Simulation summary

- LiCdBS3 (space group P1): G0W0 with spin-orbit coupling calculated band gap 4.37 eV